Task: estimate the HSE06 result for Cs4RbCuSb2 (space group R-3m).
Answer: excess enthalpy over a mechanical mixture of R-3m Cs₅CuSb₂ and R-3m Rb₅CuSb₂ 15.41 meV/atom